Computed values

DFT (PBEsol) gives AuCrS2 (R-3m, no. 166) ((10-10) biaxial strain, ε = -2%) a maximum zone-centre phonon frequency ω_max of the modelled cell of 450.4 cm^-1, a largest atomic spin magnetic moment of 2.649 μB, a strain energy per atom of 10.89 meV atom⁻¹ and a direction-averaged in-plane stress σip (positive for tension) of -4.823 GPa.
DFT (LDA) gives Sb3GaN4 (P3m1, no. 156) an average volume per atom of 15.3 A^3/atom.
PET-OMAD-S (machine-learned potential) predicts that PdAu3Zn4 (P4/mmm) (remark: without LO-TO splitting) has a maximum zone-center phonon frequency (no LO-TO splitting) of 179 cm^-1.
GLLB-SC gives Ba3SrTa2O9 (P-3m1, no. 164) ((10-10) biaxial strain, ε = +1.2%) a theoretical energy gap of 6.25 eV.
DD-PBE0 gives BiGaTe3 (Cmc21) a theoretical energy gap of 1.28 eV.
DFT (r2SCAN) predicts that Cs2Mg4Se3S (Amm2, no. 38) has a frequency of the lowest Γ-point optical mode (negative values denote imaginary frequencies) of -69.78 cm^-1.
mBEEF gives Au3Cu (Pm-3m) (remark: doubtful: the k-mesh, or the interpolation on it, may be too coarse) a density of states within about 0.2 eV of the Fermi energy of 0.309 states/eV per atom and a mean magnitude of the group velocity on the Fermi surface of 8.304 10⁵ m/s.
hybrid DFT (HSE06) gives Ca4N2HI (R-3m, no. 166) a theoretical energy gap of 3.05 eV.